DFT results

HfGaAcO5 (C2/c, monoclinic) / r2SCAN meta-GGA / mean Bader charge on gallium atoms: 1.91 e / mean Bader charge on actinium atoms: 2.34 e / mean Bader charge on hafnium atoms: 2.72 e / mean Bader charge on oxygen atoms: -1.39 e
Pt2ZrMgSb2 (I-42d, tetragonal) / r2SCAN meta-GGA / mean Bader charge on magnesium atoms: 1.65 e / mean Bader charge on zirconium atoms: 1.76 e / mean Bader charge on platinum atoms: -1.66 e / mean Bader charge on antimony atoms: -0.04 e
Al12Re (Im-3, cubic) / r2SCAN meta-GGA / mean Bader charge on rhenium atoms: -6.50 e / mean Bader charge on aluminum atoms: 0.54 e
GdCsPo2 (R-3m, rhombohedral) / r2SCAN+rVV10 / mean Bader charge on cesium atoms: 0.73 e / mean Bader charge on gadolinium atoms: 1.71 e / mean Bader charge on polonium atoms: -1.22 e
PaNiCu2O6 (C2/c, monoclinic) / r2SCAN+U / mean Bader charge on copper atoms: 1.20 e / mean Bader charge on nickel atoms: 1.44 e / mean Bader charge on protactinium atoms: 2.98 e / mean Bader charge on oxygen atoms: -1.14 e
BiAsSe3 (P21/m, monoclinic) / r2SCAN+rVV10 / mean Bader charge on bismuth atoms: 1.13 e / mean Bader charge on arsenic atoms: 0.62 e / mean Bader charge on selenium atoms: -0.58 e
C5H9ClN6O2 (P21, monoclinic) / r2SCAN+rVV10 / mean Bader charge on carbon atoms: 0.73 e / mean Bader charge on hydrogen atoms: 0.31 e / mean Bader charge on oxygen atoms: -0.44 e / mean Bader charge on nitrogen atoms: -0.80 e / mean Bader charge on chlorine atoms: -0.76 e
Rb3PaTe4 (Cmmm) / r2SCAN+rVV10 / mean Bader charge on rubidium atoms: 0.78 e / mean Bader charge on protactinium atoms: 1.94 e / mean Bader charge on tellurium atoms: -1.07 e
Zn4MgY (P6/mmm, hexagonal) / r2SCAN meta-GGA / mean Bader charge on yttrium atoms: 1.65 e / mean Bader charge on magnesium atoms: 1.56 e / mean Bader charge on zinc atoms: -0.80 e
Bi2Ca5 (C2/c, monoclinic) / r2SCAN+rVV10 / mean Bader charge on calcium atoms: 0.98 e / mean Bader charge on bismuth atoms: -2.44 e
PtNi2 (Cmcm, orthorhombic) / r2SCAN meta-GGA / mean Bader charge on nickel atoms: 0.28 e / mean Bader charge on platinum atoms: -0.55 e
Ca2Pt3AuZn4 (P-4m2) / r2SCAN meta-GGA / mean Bader charge on calcium atoms: 1.46 e / mean Bader charge on platinum atoms: -1.20 e / mean Bader charge on gold atoms: -0.61 e / mean Bader charge on zinc atoms: 0.32 e
CrOCl (Pmmn) / r2SCAN+U+rVV10 / mean Bader charge on chromium atoms: 1.80 e / mean Bader charge on oxygen atoms: -1.23 e / mean Bader charge on chlorine atoms: -0.57 e
Bi4SnLa8Te3 (R-3m, rhombohedral) / r2SCAN+rVV10 / mean Bader charge on lanthanum atoms: 1.54 e / mean Bader charge on tin atoms: -1.78 e / mean Bader charge on bismuth atoms: -1.59 e / mean Bader charge on tellurium atoms: -1.39 e
Gd4Na5Si4O16F (I-4, tetragonal) / r2SCAN meta-GGA / mean Bader charge on sodium atoms: 0.89 e / mean Bader charge on gadolinium atoms: 2.22 e / mean Bader charge on silicon atoms: 3.30 e / mean Bader charge on oxygen atoms: -1.61 e / mean Bader charge on fluorine atoms: -0.84 e
Rh4Mn12N (P2/m, monoclinic) / r2SCAN meta-GGA / mean Bader charge on manganese atoms: 0.52 e / mean Bader charge on rhodium atoms: -1.17 e / mean Bader charge on nitrogen atoms: -1.60 e
nickel metaborate (C2/c, monoclinic) / r2SCAN+U / mean Bader charge on nickel atoms: 1.39 e / mean Bader charge on boron atoms: 2.43 e / mean Bader charge on oxygen atoms: -1.56 e
InSr4O5 (I4, tetragonal) / r2SCAN meta-GGA / mean Bader charge on strontium atoms: 1.54 e / mean Bader charge on indium atoms: 1.13 e / mean Bader charge on oxygen atoms: -1.46 e
PuAuI6 (P-1, triclinic) / r2SCAN+rVV10 / mean Bader charge on gold atoms: 0.13 e / mean Bader charge on plutonium atoms: 1.77 e / mean Bader charge on iodine atoms: -0.32 e
C10H8CdCl4N2 (P21/c) / r2SCAN+rVV10 / mean Bader charge on nitrogen atoms: -1.33 e / mean Bader charge on hydrogen atoms: 0.11 e / mean Bader charge on cadmium atoms: 1.23 e / mean Bader charge on carbon atoms: 0.23 e / mean Bader charge on chlorine atoms: -0.45 e
Sr3Si4 (P42/mnm) / r2SCAN meta-GGA / mean Bader charge on strontium atoms: 1.36 e / mean Bader charge on silicon atoms: -1.02 e
PtK2TeSe (Imm2, orthorhombic) / r2SCAN+rVV10 / mean Bader charge on potassium atoms: 0.79 e / mean Bader charge on platinum atoms: -0.36 e / mean Bader charge on tellurium atoms: -0.48 e / mean Bader charge on selenium atoms: -0.74 e
C4H10N4O6 (P21/c, monoclinic) / r2SCAN+rVV10 / mean Bader charge on carbon atoms: 1.90 e / mean Bader charge on hydrogen atoms: 0.53 e / mean Bader charge on oxygen atoms: -1.26 e / mean Bader charge on nitrogen atoms: -1.33 e
Zn2AuLa (Cmcm, orthorhombic) / r2SCAN meta-GGA / mean Bader charge on lanthanum atoms: 1.48 e / mean Bader charge on gold atoms: -1.24 e / mean Bader charge on zinc atoms: -0.12 e